H2* on F-precovered Ru(0001), 11.8 F nm⁻², 1.02 nm² cell / rev-vdW-DF2 (remark: a rough estimate, and no saddle) / energy to press the molecule through the layer, relative to the gas: 0.25 eV
Ru(CO)5 on C2H5-covered, Al-terminated RuAl(100) (C2H5 coverage 5.0 nm⁻²), 1.61 nm² cell / RPBE//rev-vdW-DF2 (remark: a rough estimate, and no saddle) / energy to press the molecule through the layer, relative to the gas: 3.26 eV
WO2Cl2 on the Si-terminated (112) surface of tetragonal WSi2 bearing 4.8 CH3 species per nm², 1.24 nm² cell / RPBE//rev-vdW-DF2 (remark: a rough estimate, and no saddle) / energy to press the molecule through the layer, relative to the gas: 1.95 eV
SiH4 adsorbed on a silicon-terminated Mo3Si(110) slab precovered with 5.9 iodine atoms per nm², 1.35 nm² cell / optB88-vdW//rev-vdW-DF2 (remark: a rough estimate, and no saddle) / energy to press the molecule through the layer, relative to the gas: 1.06 eV
Al(N(CH3)2)3 adsorbed on Al/Sc-terminated Al3Sc(111) precovered with 5.4 I per nm², 2.03 nm² cell / RPBE//rev-vdW-DF2 (remark: a rough estimate, and no saddle) / energy to press the molecule through the layer, relative to the gas: 3.06 eV